Calculated properties

At the DFT (r2SCAN) level, interfacial Bi in the Mo(110)/SiO$_2$(0001) coincidence interface (crystalline SiO$_2$, α-quartz structure, O-terminated) (energetically preferred interstitial site, solute coverage of one atom per 1.19 nm², surface unit cells matched 17:6, relative rotation 4.7°, -0.9% and -4.3% strain on SiO$_2$) (remark: not checked against measurements; an idealized interface, with no sites tried inside the SiO2; the partner has distorted) shows a segregation energy from a substitutional site in bulk Mo (negative if bound) of -1.88 eV.

At the DFT (r2SCAN) level, Bi at the Σ17 (530)[001] symmetric tilt boundary in bcc Mo (areal solute density 1/0.87 nm⁻²) (remark: this method missed its lab check) shows a segregation energy from a substitutional site in bulk Mo (negative if bound) (most stable site) of -1.43 eV.

At the DFT (r2SCAN) level, Au at the Mo(110)/TiN(001) coincidence interface (solute at the most open of the Mo sites, 0.84 nm² of interface per solute, matching 12:10 surface unit cells, rotated 26.2°, TiN at -1.9% and -4.1% strain) (remark: not checked against measurements; an idealized interface, with no sites tried inside the TiN) shows a segregation energy from a substitutional site in bulk Mo (negative if bound) of -0.95 eV.

According to RPBE, Mg at the coincidence interface of Mo(110) with bcc Ta(110) (one solute atom per 0.63 nm², matched at 9:8 surface cells, rotated by 19.5°, Ta strained by 1.1% and 1.1%) (remark: not checked against measurements; an idealized interface, with no sites tried inside the Ta; an atom of the conductor has entered the other material) has a segregation energy from a substitutional site in bulk Mo (negative if bound) (most stable site) of 0.14 eV.

According to r2SCAN+rVV10, silver at the coincidence interface joining Mo(110) to a graphene bilayer (one solute in every 1.12 nm², 16:22 surface cells coincident, 6.2° twist, graphene lattice strained by -0.1% and -2.6%) (remark: not checked against measurements; an idealized interface, with no sites tried inside the graphene) has a segregation energy from a substitutional site in bulk Mo (negative if bound) (most stable site) of -1.39 eV.

At the DFT (r2SCAN) level, Fe at the Mo(110)/β-Si$_3$N$_4$(0001) coincidence interface (solute replacing Mo, d = 1.2 Å from the interface plane, solute density 1/1.05 nm⁻², coincidence cell 15:2, twist 19.5°, ε(Si$_3$N$_4$) = 3.6%, 1.5%) (remark: not checked against measurements; an idealized interface, with no sites tried inside the Si3N4) shows a segregation energy from a substitutional site in bulk Mo (negative if bound) of -0.83 eV.

At the DFT (PBEsol) level, Ta at the coincidence interface of Mo(110) with Ti(0001) (one solute atom per 1.05 nm², matched at 15:14 surface cells, rotated by 0.4°, Ti strained by 1.4% and -0.6%) (remark: not checked against measurements; an idealized interface, with no sites tried inside the Ti; the partner has distorted) shows a segregation energy from a substitutional site in bulk Mo (negative if bound) (most stable site) of 0.09 eV.

According to DFT (r2SCAN), Cr at the coincidence interface of Mo(110) with Ta-terminated WC-type TaN(0001) (substituting on the most open Mo site, one solute atom per 1.05 nm², matched at 15:14 surface cells, rotated by 0.4°, TaN strained by 1.4% and -0.7%) (remark: not checked against measurements; an idealized interface, with no sites tried inside the TaN) has a segregation energy from a substitutional site in bulk Mo (negative if bound) of 0.03 eV.